Computed values

Calculations on Cr3Ta3C4 (space group P-3m1) (at 5 GPa) with PBEsol yield a net spin moment of 0.22 Bohr magnetons per atom.

Calculations on cubic manganese aluminum (space group Pm-3m) with r2SCAN yield a net spin moment of 1.65 Bohr magnetons per atom.

Calculations on rhombohedral BiFeO3 (space group R3c) (at 4.5 GPa) with r2SCAN yield a net spin moment of 0.00 Bohr magnetons per atom. As measured, BiFeO3 (perovskite) has a saturation moment per atom of 0.01 μB (in a saturating field, 5 K, weak ferromagnetism of canted antiferromagnet, epitaxial film, SQUID magnetometry).

Calculations on cubic CdV2Se4 (space group Fd-3m) (at the lattice parameters of CdCr2Se4) with SCAN yield a net spin moment of 0.57 Bohr magnetons per atom.